Simulation summary

At the PBEsol level, KCsAs3 in Fmmm shows a volume of 35.0 Å³/atom.
According to HSE06, In3P2As in P-4m2 (P-4m2 order with 44% unlike pairs) has a volume of 26.6 Å³/atom.